First-principles data

| Compound | Space group | Theory | Incompressibility [GPa] |
|---|---|---|---|
| La3Zn2Al | P4/mmm | r²SCAN | 48 |
| Ag₂Zn₃F₈ | C2/m | r²SCAN | 65 |
| Tb4Fe3B6 | C2/m | r²SCAN | 102 |
| CaPtRhO₆ | P-31c | r²SCAN | 109 |
| SrCaZnSn | F-43m | r²SCAN | 35 |
| Fe₂(HPO₃)₃ | P6₃/m | r²SCAN+U | 26 |
| TaWAl₂ | Pm | r²SCAN | 184 |
| Ca₂FeMoO₆ | P2₁/c | r²SCAN+U | 149 |